DFT results

* Al1 Ga2 N3 (P3m1), ordered, space group P3m1, 17% unlike pairs: SCAN (remark: doubtful: it includes the strain energy of another functional's geometry) E_rel (reference: P3m1 ordering, 33% unlike pairs) -0.012 meV atom⁻¹
* Mg1 O2 Zn1 (P3m1), ordered, space group P3m1, 17% unlike pairs: DFT (PBE) E_rel (reference: P3m1 ordering, 33% unlike pairs) 2.051 meV atom⁻¹
* Al1 As2 Ga1 (P3m1), ordered, space group P3m1, 17% unlike pairs: GFN1-xTB (tight binding) E_rel (reference: P3m1 ordering, 33% unlike pairs) 8.280 meV atom⁻¹
* Cd2SSe (P3m1), P3m1 order with 17% unlike pairs: PW91 (remark: doubtful: it includes the strain energy of another functional's geometry) E_rel (reference: P3m1 ordering, 33% unlike pairs) -0.486 meV atom⁻¹
* Al1 Ga1 N2 (P3m1), ordered, space group P3m1, 17% unlike pairs: hybrid DFT (HSE06) (remark: doubtful: it includes the strain energy of another functional's geometry) E_rel (reference: P3m1 ordering, 33% unlike pairs) -0.786 meV atom⁻¹
* Cd3SeTe2 (P63mc): DFT (PBE) E_rel (reference: P3m1 ordering, 33% unlike pairs) -0.018 meV atom⁻¹
* Cd2 Mg1 Se3 (P6_3mc): DFT (PBEsol) (remark: doubtful: it includes the strain energy of another functional's geometry) E_rel (reference: P3m1 ordering, 33% unlike pairs) 0.105 meV atom⁻¹
* CoZnO2 (P3m1), P3m1 order with 50% unlike pairs: rigid-ion Morse (force field) E_rel (reference: P3m1 ordering, 33% unlike pairs) -0.033 meV atom⁻¹
* CuPt-ordered Ga2PAs (R3m): PET-OMat-S+D3(BJ) (machine-learned potential) E_rel (reference: P3m1 ordering, 33% unlike pairs) 0.062 meV atom⁻¹
* Mg1 O3 Zn2 (P6_3mc): DFT (r2SCAN) E_rel (reference: P3m1 ordering, 33% unlike pairs) 0.248 meV atom⁻¹
* HgZnTe2 (R3m): LAK (remark: doubtful: it includes the strain energy of another functional's geometry) E_rel (reference: P3m1 ordering, 33% unlike pairs) -0.323 meV atom⁻¹
* TaNbC (P3m1), P3m1 order with 50% unlike pairs: DFT (PBE) (remark: doubtful: it includes the strain energy of another functional's geometry) E_rel (reference: P3m1 ordering, 33% unlike pairs) -2.080 meV atom⁻¹
* Lu1 O3 Y1 (P3m1), ordered, space group P3m1, 50% unlike pairs: vdW-DF-cx (remark: doubtful: it includes the strain energy of another functional's geometry) E_rel (reference: P3m1 ordering, 33% unlike pairs) -1.424 meV atom⁻¹
* Al2 Ga1 N3 (P3m1), ordered, space group P3m1, 17% unlike pairs: DFT-LDA E_rel (reference: P3m1 ordering, 33% unlike pairs) -1.025 meV atom⁻¹
* In2GaAs3 (P63mc): DFT-LDA (remark: doubtful: it includes the strain energy of another functional's geometry) E_rel (reference: P3m1 ordering, 33% unlike pairs) -0.178 meV atom⁻¹
* Al1 Ga1 In1 P3 (P3m1), ordered, space group P3m1, 50% unlike pairs: PET-OMAD-S+D3(BJ) (machine-learned potential) E_rel (reference: P3m1 ordering, 33% unlike pairs) -8.440 meV atom⁻¹
* Cd1 Se3 Zn2 (P6_3mc): DFT (r2SCAN) E_rel (reference: P3m1 ordering, 33% unlike pairs) 0.009 meV atom⁻¹
* Ge2 Si1 Sn1 (P3m1), ordered, space group P3m1, 17% unlike pairs: DFT (PBE) E_rel (reference: P3m1 ordering, 33% unlike pairs) -0.584 meV atom⁻¹
* Bi1 Na1 Se1 Te1 (P3m1), ordered, space group P3m1, 50% unlike pairs: DFT (PBE) E_rel (reference: P3m1 ordering, 33% unlike pairs) 19.22 meV atom⁻¹
* Hg1 Mg1 Te3 Zn1 (P3m1), ordered, space group P3m1, 50% unlike pairs: SevenNet-0 (machine-learned potential) E_rel (reference: P3m1 ordering, 33% unlike pairs) 2.567 meV atom⁻¹
* Mg2 O3 Zn1 (P3m1), ordered, space group P3m1, 17% unlike pairs: DFT-LDA E_rel (reference: P3m1 ordering, 33% unlike pairs) 2.730 meV atom⁻¹